Calculated properties

Crystal; Method; Remark; Result
cubic BaSe(100)/tetragonal CuGaSe2(110) interface; r²SCAN+rVV10; -; "separation work 0.434 J/m2; closest atomic contact across the interface 2.42 angstrom; interfacial dipole shift -1.72 eV"
orthorhombic NiSi(111)/hexagonal Al5C3N(0001) interface; r²SCAN+rVV10; this method failed a lab check: work of separation; separation work 2.01 J/m2
Cu(111) on KCl(110) (rock salt structure); r²SCAN+rVV10; this method failed a lab check: a work of adhesion's change between two substrates; "ideal work of separation (W_sep) 0.460 J/m2; interfacial work of adhesion (bounded above by 2γ of the metal) 0.458 J/m2; wetting angle θ 139 degrees"
cubic YZn(100)/hexagonal MoN(10-10) interface; r²SCAN+rVV10; -; "separation work 3.45 J/m2; closest atomic contact across the interface 2.27 angstrom; contact potential difference Φ(film) − Φ(substrate) -1.32 eV"
cubic ZnSe(100)/double perovskite Ca3WO6(001) interface, coincidence cell 3; r²SCAN+rVV10; -; "separation work 1.32 J/m2; closest atomic contact across the interface 1.88 angstrom; interfacial dipole shift 1.88 eV"
δ-Ni2Si(101)/tetragonal Ba4As2O(110) interface; r²SCAN+rVV10; this method failed a lab check: work of separation; separation work 1.28 J/m2
tetragonal TiGa3(112)/D022 NbGa3(112) interface; r²SCAN+rVV10; -; "separation work 3.25 J/m2; closest atomic contact across the interface 2.63 angstrom; contact potential difference Φ(film) − Φ(substrate) -0.230 eV"
fcc Cu(111)/rhombohedral As(0001) interface; r²SCAN+rVV10; -; "separation work 1.38 J/m2; closest atomic contact across the interface 2.34 angstrom; contact potential difference Φ(film) − Φ(substrate) 0.525 eV"
fcc Cu(100)/orthorhombic TiSi(110) interface; r²SCAN+rVV10; -; "separation work 3.02 J/m2; closest atomic contact across the interface 2.31 angstrom; contact potential difference Φ(film) − Φ(substrate) 0.494 eV"
I4/mcm Zr2Si(001) on Pm-3m NbO(100); r²SCAN+rVV10; -; "separation work 4.30 J/m2; closest atomic contact across the interface 2.03 angstrom; contact potential difference Φ(film) − Φ(substrate) 1.24 eV"
tetragonal BaWO4(001)/tetragonal PbTiO3(100) interface; r²SCAN+rVV10; -; "separation work 1.16 J/m2; closest atomic contact across the interface 2.15 angstrom; interfacial dipole shift -0.306 eV"
cubic RuSi(110)/monoclinic SrAl4O7(001) interface; r²SCAN+rVV10; -; "separation work 1.38 J/m2; closest atomic contact across the interface 1.70 angstrom; interfacial dipole shift 1.77 eV"
BaF2(111) covered by Ni(111); r²SCAN+rVV10; this method failed a lab check: a work of adhesion's change between two substrates; "ideal work of separation (W_sep) 0.580 J/m2; interfacial work of adhesion (bounded above by 2γ of the metal) 0.585 J/m2; wetting angle θ 140 degrees"
P4/nmm ThOS(001) on F-43m GaP(100); r²SCAN+rVV10; -; "separation work 0.909 J/m2; closest atomic contact across the interface 2.58 angstrom; interfacial dipole shift -0.0999 eV"
kagome CoSn(0001)/hexagonal Mg(0001) interface, coincidence cell 3; r²SCAN+rVV10; -; "separation work 2.48 J/m2; closest atomic contact across the interface 2.49 angstrom; contact potential difference Φ(film) − Φ(substrate) 0.869 eV"
orthorhombic CrB(111)/hexagonal TaSi2(0001) interface; r²SCAN+rVV10; -; "separation work 4.51 J/m2; closest atomic contact across the interface 1.99 angstrom; contact potential difference Φ(film) − Φ(substrate) 0.814 eV"